According to hybrid DFT (HSE06), Sn2GePb2 in R-3m has a DOS near EF (about ±0.2 eV) of 0.161 states/eV per atom.

At the MS-PBEl level, WHfSi2C4 in P3m1, trigonal shows a DOS near EF (about ±0.2 eV) of 0.312 states/eV per atom.

According to DFT (PBEsol), AgZrRuRh in F-43m (on the lattice of MgZrRuRh) has a DOS near EF (about ±0.2 eV) of 1.103 states/eV per atom, a mean Fermi speed of 2.532 10⁵ m/s, an isotropically averaged Drude plasma energy of 4.101 eV and a directionally averaged resistivity–mean free path product of 10.00 10⁻¹⁶ Ω m².

At the HSEsol level, CuLa in P63/mmc, hexagonal (in the LaIr lattice) shows a DOS near EF (about ±0.2 eV) of 1.047 states/eV per atom.

According to HISS, Bi2Se2Te in I4/mmm, tetragonal has a DOS near EF (about ±0.2 eV) of 0.236 states/eV per atom.

According to PBEsol+SOC, corundum-type vanadium sesquioxide in R-3c, rhombohedral (biaxially strained by -3.6% in the (10-10) plane) has a DOS near EF (about ±0.2 eV) of 0.752 states/eV per atom, a maximum atom-resolved spin moment of 1.158 μ_B and a magnitude of the largest atomic orbital magnetic moment of 0.021 μ_B. In the lab, unstrained V2O3 (R-3c) shows an ordered moment of 1.2 μB (for V).

At the DFT (r2SCAN) level, PdCa2Si in Amm2, orthorhombic shows a DOS near EF (about ±0.2 eV) of 0.541 states/eV per atom, a mean Fermi speed of 4.208 10⁵ m/s, an isotropically averaged Drude plasma energy of 3.771 eV and a directionally averaged resistivity–mean free path product of 18.68 10⁻¹⁶ Ω m².

At the DFT (r2SCAN) level, Ti2NiB2 in P4/mbm shows a DOS near EF (about ±0.2 eV) of 0.575 states/eV per atom.

At the DFT (PBEsol) level, MoHf2 in Cmcm, orthorhombic shows a DOS near EF (about ±0.2 eV) of 1.158 states/eV per atom, a Hill shear modulus of 47.33 GPa, an E_VRH of 127.2 GPa, a Poisson's ratio νH in the Hill approximation of 0.343, a vL (polycrystal) of 3.891 km s⁻¹ and a vt (polycrystal) of 1.901 km s⁻¹.

According to r²SCAN+D3(BJ)-ATM, Ga2CuHf in P4/mmm, tetragonal (in the TaCuGa2 lattice) has a DOS near EF (about ±0.2 eV) of 0.279 states/eV per atom and a mean Fermi speed of 7.294 10⁵ m/s.

At the DFT (r2SCAN) level, SnNi2Ta2 in Cmmm, orthorhombic (in the Zr2Ni2Sn lattice) shows a DOS near EF (about ±0.2 eV) of 0.965 states/eV per atom.

At the LDA (VWN) level, LaYGa2 in P4/mmm shows a DOS near EF (about ±0.2 eV) of 0.582 states/eV per atom and a mean Fermi speed of 3.928 10⁵ m/s.

At the hybrid DFT (HSE06) level, PtNdMgGe2 in I-4m2, tetragonal shows a DOS near EF (about ±0.2 eV) of 0.183 states/eV per atom, a spin polarisation in the vicinity of the Fermi level of -7.45 % and a maximum atom-resolved spin moment of 3.046 μ_B.

At the DFT (r2SCAN) level, OsV5 in Cmmm, orthorhombic shows a DOS near EF (about ±0.2 eV) of 0.993 states/eV per atom.

According to DFT (PBEsol), In4PdNiCa2 in Amm2, orthorhombic has a DOS near EF (about ±0.2 eV) of 0.424 states/eV per atom, a Hill shear modulus of 32.78 GPa, an E_VRH of 84.58 GPa, a Poisson's ratio νH in the Hill approximation of 0.290, a vL (polycrystal) of 4.033 km s⁻¹ and a vt (polycrystal) of 2.193 km s⁻¹.

According to revTPSS, PdLi5 in P-62m, hexagonal has a DOS near EF (about ±0.2 eV) of 0.340 states/eV per atom.